First-principles data

GGA-PBEsol gives wurtzite InP (P63mc) (+1.5% uniaxial strain along [1-100]) a lowest optical phonon at the zone centre (negative if imaginary) of 51.98 cm⁻¹, a mean lattice thermal conductivity at 300 K of 57.64 W/(m K), a lattice thermal conductivity across the c axis at 300 K of 58.40 W/(m K), a lattice thermal conductivity along the c axis at 300 K of 56.12 W/(m K) and a mean lattice thermal conductivity at 300 K with a single isotope of each element of 58.08 W/(m K). As measured, InP (F-43m) has a thermal conductivity of 68 W/(m K) (300 K, n-type). As measured, unstrained InP (F-43m) has a thermal conductivity of 67 W/(m K) (298 K). As measured, unstrained InP (zincblende, F-43m) has a thermal conductivity of 68 W/(m K) (298 K).
r²SCAN predicts that Ba3Ca3Bi2SbH3 (R32) has a lowest optical phonon at the zone centre (negative if imaginary) of 39.96 cm⁻¹.
r²SCAN predicts that cubic lutetium dihydride has a lowest optical phonon at the zone centre (negative if imaginary) of 976.9 cm⁻¹, an electron-phonon coupling constant λ of 0.325 and an electrons' mean free path at 300 K of 10.27 nm.
GGA-PBEsol gives Ga2Al2PSb3 (Amm2) a lowest optical phonon at the zone centre (negative if imaginary) of 40.72 cm⁻¹, a mean lattice thermal conductivity at 300 K of 15.39 W/(m K) and a mean lattice thermal conductivity at 300 K with a single isotope of each element of 15.68 W/(m K).